First-principles data

amorphous multicomponent oxide with In, Ga and Zn cations in a mole ratio of 3:1:2, In atom (neighbours O at 2.07, 2.09, 2.09, 2.30 and 2.37 Å; nearest metal Zn at 2.87 Å; 4.83 Å from the defect) at an O vacancy (charge +1; the missing O was bonded to 3 In and 1 Zn; nearest metals Zn at 1.7 Å, In at 2.1 Å, In at 2.4 Å, In at 2.7 Å and In at 3.4 Å) | LAK on r2SCAN geometries (remark: a learned potential made the glass; it may ionize in a larger cell; this form is never the stable one in HSE06) | site-projected s spin magnetisation (PAW sphere): 0.004 electrons | atomic p spin population (PAW sphere): 0.000 electrons | d contribution to the atomic spin moment inside the PAW sphere: 0.000 electrons
hydroxylated monoclinic HfO2(-111), with 2.3 terminal OH and 2.3 bridging OH per nm², Al atom (bonded to 3 C, and to 2 O of the surface) of intact adsorbed AlMe3, coverage 0.76 per nm² | r2SCAN ΔSCF on r2SCAN+rVV10 geometries (remark: its lab check passed, but had no case like this; its calibration, in a metal, may not carry over) | EB(Al 2p3/2) (adsorbate-free surface E_vac = 0, calibrated to one experimental line): 78.25 eV
EI fragmentation of gaseous B(CF3) to B⁺ (B(CF3) + e⁻ → B⁺ + CF3 + 2e⁻) | r2SCAN-D4//ωB97X-D3(BJ) (remark: not checked against measurements) | thermodynamic energy threshold E_thr at 0 K: 11.81 eV
indium zinc oxide (amorphous, 1 In per 3 Zn), Zn atom (bonded to 4 O at 1.92 to 2.10 Å), defect-free, melt-quenched sample 1 | HSE06 on r2SCAN geometries (remark: such values missed their lab check; a learned potential made the glass) | ⁶⁷Zn NMR quadrupolar coupling parameter C_Q: 36.4 MHz